Computed values

* decomposition of adsorbed SiI$_2$N(C(CH$_3$)(NCH(CH$_3$)$_2$))(CH(CH$_3$)$_2$) to adsorbed SiIN(C(CH$_3$)(NCH(CH$_3$)$_2$))(CH(CH$_3$)$_2$) and an adsorbed iodine atom on the Co/Si-terminated (110) surface of CoSi$_2$: r²SCAN+rVV10//rev-vdW-DF2 (remark: not checked against measurements) reaction energy (each species adsorbed separately) -0.44 eV
* reaction SiH$_2$I$_2$* → SiHI$_2$* + H* on Si-terminated IrSi(011) (axes b < a < c) precovered with 19.1 Ir per nm², surface cell area 1.57 nm²: optB88-vdW//rev-vdW-DF2 (remark: not checked against measurements; it may split as it lands; the surface itself rearranges; an adsorbed state may be short-lived) reaction energy (each species adsorbed separately) -1.86 eV
* cleavage of PCH$_3$* into CH$_3$* and P* on Al/Cu-terminated η2-CuAl(001) (setting with b shortest and a longest): rev-vdW-DF2 (remark: not checked against measurements) reaction energy (each species adsorbed separately) -0.65 eV
* α-cristobalite SiO2(101) with 4.9 single silanols per nm², reaction O-InMe2* + H2O2 → O-InMe(OMe)* + H2O (oxidant's insertion; following O-H* + InMe3 → O-InMe2* + CH4; the grafted In is bonded to one O and one OH of the surface), 1.63 nm² cell: r²SCAN+rVV10 (remark: not checked against measurements; other bonds change too) reaction energy (from the separated reactants to the separated products) -2.79 eV, reaction energy (from the separated reactants to the adsorbed products, before desorption) -3.40 eV, desorption energy of the gaseous product 0.61 eV